Calculated properties

orthorhombic CoCuAl2 (Imm2) | HSE06 hybrid DFT | computed bandgap 0.00 eV
rhombohedral LuCaPO (R-3m) | HSE06 hybrid DFT | computed bandgap 2.41 eV
rhombohedral Ga7P3AsSb3 (R3m), cell parameters taken from In7P3AsSb3 | HSE06 hybrid DFT | computed bandgap 0.00 eV
tetragonal Co4Cu5 (I4/mmm) | r2SCAN meta-GGA (remark: doubtful: the cell isn't fully relaxed) | computed bandgap 0.00 eV
hexagonal La2O3 (P-3m1), +1.6% biaxial strain in the (10-10) plane | HSE06 hybrid DFT | computed bandgap 5.22 eV [experiment: unstrained La2O3 (P-3m1): band gap 6.0 eV (approximate)]
orthorhombic Ni5Ag3 (Cmmm) | PBEsol+SOC | computed bandgap 0.00 eV
rhombohedral magnesium cyanamide (R-3m) | RS-DDH+SOC | computed bandgap 6.38 eV
trigonal Nb2PtS4Se2 (P3m1) | HSEsol | computed bandgap 0.00 eV